Crystal & Space group & Case & Functional & Remark & Isotropic part of the ¹⁷O hyperfine tensor [MHz] & A_dip(¹⁷O) (A∥ = A_iso + 2A_dip) [MHz] & Quadrupolar coupling constant χ of oxygen-17 [MHz] & Integrated spin magnetization in the atom's Voronoi volume [electrons] \\
\hline
HfO2 & Pca21 & Ta on Hf's site next to Y on Hf's site, charge -1, spin 1/2, about C1 symmetry, nucleus: O with 1 Ta at 2.05 Å and 2 Hf at 2.12 to 2.15 Å, 2.05 Å from the atom with the most spin & PBEsol on HSE06 geometries & the electron may be partly the host's own & 4.07 & -3.64 & 2.34 & 0.043 \\